Computed values

TiWMn4 [F-43m] by HSE06 hybrid DFT -> density of states within about 0.4 eV of the Fermi level 0.791 states/eV per atom
In7Pd2Sc [I4/mmm], neutral In vacancy (V_In) (4-fold site), 30-atom cell by r2SCAN meta-GGA -> density of states within about 0.4 eV of the Fermi level 0.373 states/eV per atom
TaSe2 (tantalum diselenide) [P-6m2], Sb-on-Ta substitution (Sb_Ta) (site 1 of 3), 1 in 12 by BEEF-vdW -> density of states within about 0.4 eV of the Fermi level 0.625 states/eV per atom
Au3Sb2 [R-3m], Ga-on-Sb substitution (Ga_Sb), 1 in 14 by r2SCAN meta-GGA -> density of states within about 0.4 eV of the Fermi level 0.421 states/eV per atom
GaNi4Zr [F-43m], neutral Ga antisite on the Zr site (Ga_Zr), 24-atom cell by optB86b-vdW -> density of states within about 0.4 eV of the Fermi level 0.750 states/eV per atom
Mo4Nb2W [Fmm2], Ta-on-Nb substitution (Ta_Nb) (next to 2 Mo, 4 Nb and 2 W), 25% Ta by AM05 -> density of states within about 0.4 eV of the Fermi level 0.595 states/eV per atom
CoFeRh2Ti8 [I4/mmm] by DFT (PBEsol) -> density of states within about 0.4 eV of the Fermi level 0.898 states/eV per atom, energy of mixing from Ti4CoRh and Ti4FeRh in the P4/mmm structure 1.135 meV/atom
AuCu3-type Al3Pu, neutral interstitial Al (Al_i), 32-atom cell by r2SCAN meta-GGA -> density of states within about 0.4 eV of the Fermi level 0.909 states/eV per atom, net spin moment of the cell 0.000 μB, largest spin moment on one atom 5.172 μB
AlAsGa2N2 [Imm2], In-on-Al substitution (In_Al), 1 in 5 by DFT (PBEsol) -> density of states within about 0.4 eV of the Fermi level 0.110 states/eV per atom
Pd3Se2Tl2 [R-3m], neutral Pd vacancy (V_Pd), 28-atom cell by DFT (PBEsol) -> density of states within about 0.4 eV of the Fermi level 0.487 states/eV per atom
AgNi2Sc [P4/mmm], Hf-on-Sc substitution (Hf_Sc), 1 in 8 by HSE06 hybrid DFT -> density of states within about 0.4 eV of the Fermi level 0.362 states/eV per atom
Al6BaRh [P4/mmm], neutral Rh antisite on the Al site (Rh_Al) (next to 5 Al), 32-atom cell by HSE06 hybrid DFT -> density of states within about 0.4 eV of the Fermi level 0.373 states/eV per atom
AlCa2LaN [P2/m], Zn-on-Al substitution (Zn_Al), 1 in 6 by r2SCAN+rVV10 -> density of states within about 0.4 eV of the Fermi level 0.718 states/eV per atom
AsNbRh [Pnma] by r2SCAN meta-GGA -> density of states within about 0.4 eV of the Fermi level 0.625 states/eV per atom, shear modulus (Hill average) 71.28 GPa, Young's modulus (Hill average) 192.7 GPa, Poisson's ratio (Hill average) 0.352, longitudinal speed of sound in a polycrystal 5.659 km/s, transverse speed of sound in a polycrystal 2.707 km/s
NbTaVW9 [Imm2] by HSE06 hybrid DFT -> density of states within about 0.4 eV of the Fermi level 0.342 states/eV per atom
Si8Ti3W [C222], Al-on-Si substitution (Al_Si) (next to 9 Si, 4 Ti and 1 W), 1 in 16 by HSE03+SOC -> density of states within about 0.4 eV of the Fermi level 0.255 states/eV per atom
SrRhPdP2 [I-4m2] by DFT (PBEsol) -> density of states within about 0.4 eV of the Fermi level 0.597 states/eV per atom
As2GaIn [R-3m] by DFT (PBEsol) -> density of states within about 0.4 eV of the Fermi level 0.505 states/eV per atom
CuIr4La2Si3 [P-4m2] by HSE06 hybrid DFT -> density of states within about 0.4 eV of the Fermi level 0.408 states/eV per atom
Ge2PV6 [P31m], neutral vanadium vacancy (Vac_V) (14-fold site), 27-atom cell by rev-vdW-DF2 -> density of states within about 0.4 eV of the Fermi level 0.808 states/eV per atom
Cu2O4Sc [C2/c], Y-on-Sc substitution (Y_Sc), 1 in 4 by r2SCAN meta-GGA (remark: doubtful: the cells may differ in a second way, such as a distortion that only some of them made, so their differences needn't come from the stated change) -> density of states within about 0.4 eV of the Fermi level 0.190 states/eV per atom
SeTaTe3Zr [P3m1], neutral Te antisite on the Se site (Te_Se), 24-atom cell by rev-vdW-DF2 -> density of states within about 0.4 eV of the Fermi level 0.444 states/eV per atom
LaAg3Zn2 [P6/mmm], neutral La-on-Ag antisite, 36-atom cell by DFT-LDA -> density of states within about 0.4 eV of the Fermi level 0.518 states/eV per atom
La2Zn2Al3 [Cmcm], Y substituting for La (12-fold site), 12.5% Y by HSE06 hybrid DFT -> density of states within about 0.4 eV of the Fermi level 0.381 states/eV per atom
ErH3 [P-3c1] by DFT (PBEsol) -> density of states within about 0.4 eV of the Fermi level 0.908 states/eV per atom, spin polarisation near the Fermi level -94.26 %, largest spin moment on one atom 2.755 μB
Ag5Al7Sr [Cm] by r2SCAN meta-GGA -> density of states within about 0.4 eV of the Fermi level 0.240 states/eV per atom
BaIrNiSi2 [I-4m2], Ru-on-Ir substitution (Ru_Ir), 1 in 5 by HSE06 hybrid DFT -> density of states within about 0.4 eV of the Fermi level 0.372 states/eV per atom
Pd5Sn [C2/m], In substituting for Pd (site 3 of 3), 1 in 30 by DFT (PBEsol) -> density of states within about 0.4 eV of the Fermi level 0.659 states/eV per atom
Rh3Ru [I4/mmm], neutral Ru vacancy (V_Ru), 32-atom cell by r2SCAN meta-GGA -> density of states within about 0.4 eV of the Fermi level 1.210 states/eV per atom
C5Ta2W3 [Amm2], neutral W vacancy (V_W) (site 2 of 2), 30-atom cell by HSE06 hybrid DFT -> density of states within about 0.4 eV of the Fermi level 0.324 states/eV per atom
Pt3Se10Zr2 [P-3m1] by r2SCAN+rVV10 -> density of states within about 0.4 eV of the Fermi level 0.131 states/eV per atom
Al8CuPt2Rh [P422], Pd-on-Pt substitution (Pd_Pt) (next to 8 Al and 2 Cu), 1 in 4 by BEEF-vdW -> density of states within about 0.4 eV of the Fermi level 0.414 states/eV per atom